* orthorhombic HfWSi (Pnma), Si-site Ni, sublattice concentration 1/8: r2SCAN unit-cell parameter a 6.891 Å, lattice parameter b 3.496 Å, lattice parameter c 8.181 Å, average distance from the dopant site to its 9 nearest neighbors 2.659 Å, volumetric strain based on volume per atom -0.091 %
* cubic Co$_8$N (Fm$\bar{3}$m), N-site P, sublattice concentration 1/4: PBEsol+DMFT largest lasting magnetic moment of any d shell in the paramagnetic regime 1.372 μB, max. instantaneous d moment 1.810 μB
* Mg2STe (R3m): HSE06 unit-cell parameter a 4.271 Å, lattice parameter c 21.14 Å, density 3.107 g/cc, ⟨d$_{NN}$⟩ 2.542 Å, closest atom–atom distance 2.447 Å
* rhombohedral TiNb$_3$C$_3$ (R3m): PBEsol density of states within about 0.2 eV of the Fermi energy 0.514 states/eV per atom
* Ruddlesden-Popper strontium orthotitanate (I4/mmm), O-site Br (next to 1 Ti), sublattice concentration 1/20: WC (remark: doubtful) total spin moment m$_s$ of the cell 0.111 μB, maximum local spin moment 0.022 μB
* orthorhombic Sr$_2$MgAu$_3$Al$_4$ (C222), Al-site Tl (site 1 of 3), sublattice concentration 1/12: PET-OMAD-S (machine-learned potential) substitutional energy 1.02 eV
* rhombohedral CaCu$_2$Si (10$\bar{1}$0) surface (R$\bar{3}$m), 7.1 Å thick film: r2SCAN density of states within about 0.2 eV of the Fermi energy 0.263 states/eV per atom
* trigonal Zr$_6$Bi$_2$As (P31m): LDA density of states within about 0.4 eV of the Fermi energy 0.863 states/eV per atom